| Formula | Case | Theory | Remark | Vertical distance between the outermost film cations and the electrode's surface plane [Å] | Intralayer buckling of the electrode's 1st layer [Å] | Area-normalized Bader charge of the adjacent half-electrode [e/nm²] | Average net charge on the film's outermost oxygen atoms from Bader analysis [e] | max. height of film O above the film's terminating cation layer [Å] |
|---|---|---|---|---|---|---|---|---|
| slab of Pca2_1 ZrO2(111) in contact on both sides with the (111) surface of short-circuited aluminum electrodes | 6 cation planes thick, fcc Al strained to fit the film, abrupt single-domain model, polarization counted from cubic fluorite, at the interface that the polarization points away from | r²SCAN+rVV10 | not checked against measurements | 3.13 | 0.67 | 2.93 | -1.45 | 1.17 |